DFT results

Compound	Case	Method	Remark	Absolute IR intensity A per cell (E-field perpendicular to the surface) [km/mol]
α-cristobalite SiO2(101) with 4.9 single silanols per nm²	band of the O-H stretch of OH bonded to Si (one mode per cell) at the reacting site before the step Hf-O-H* + HfCl4 → Hf-O-HfCl3* + HCl (earlier: HfCl4 binds at O-H and loses Cl as HCl, then H2O replaces the grafted group's Cl with OH, releasing HCl (three times)), 1.6 nm² cell	DFT-PBEsol	not checked against measurements	6.7